First-principles data

The Be(Al)-V(N) complex in wurtzite AlN (P63mc) (q = +1, point group Cs) was studied in RPBE at r2SCAN's lattice, where its mean Be–N distance (defect Be to 3 N neighbours) equals 1.700 Å.